W4Te7S (Pm) by PET-MAD-S 1.6 (machine-learned potential) (remark: doubtful: it includes the strain energy of another functional's geometry) => energy of formation -0.17 eV/atom
Zn$_3$TeSe$_2$ (#24) by r²SCAN => energy of formation -0.56 eV/atom
TaNbGe (#62) by GGA-PBEsol => energy of formation -0.46 eV/atom
Nb3Mo5 (Im-3m) by LDA (remark: doubtful: it includes the strain energy of another functional's geometry) => energy of formation -0.10 eV/atom
Pb2Sn2S3Se (R-3m) by r²SCAN => energy of formation -0.55 eV/atom
HfZr$_4$Se$_7$Te$_3$ (#156) by optB88-vdW (remark: doubtful: it includes the strain energy of another functional's geometry) => energy of formation -1.31 eV/atom
ZrTaNi$_4$Si$_4$ (#65) by LAK (remark: doubtful: it includes the strain energy of another functional's geometry) => energy of formation -0.57 eV/atom
Hf$_2$Zr$_3$C$_5$ (#12) by r2SCAN+SOC (remark: doubtful: it includes the strain energy of another functional's geometry) => energy of formation -1.09 eV/atom
BaIrAs$_2$ (#63) by HSE (remark: doubtful: it includes the strain energy of another functional's geometry) => energy of formation -0.83 eV/atom
Hf$_2$SnSe$_6$ (#12) by optB86b-vdW (remark: doubtful: it includes the strain energy of another functional's geometry) => energy of formation -0.99 eV/atom
La$_4$AsTe$_3$ (#139) by r²SCAN => energy of formation -1.85 eV/atom
PdNiCu$_2$ (#166) by GGA-PBEsol => energy of formation 0.01 eV/atom
Mg$_2$In$_3$ (#166) by LDA (remark: doubtful: it includes the strain energy of another functional's geometry) => energy of formation -0.07 eV/atom
SrCdH4F8 (F222) by SevenNet-l3i5 (machine-learned potential) => energy of formation -2.28 eV/atom
PbTiO$_3$ (#11) by GGA-PBEsol (remark: doubtful: it includes the strain energy of another functional's geometry) => energy of formation -2.26 eV/atom; vs experiment: PbTiO3 (distorted CaTiO3 type, P4mm): formation enthalpy = -286.5 kcal/mol, or -2.485 eV/atom (298 K)
Ag2InGa2Sn3 (C222) by SevenNet-l3i5 (machine-learned potential) (remark: doubtful: it relaxed to a cell whose proportions differ from the given one's by over 8%) => energy of formation 0.06 eV/atom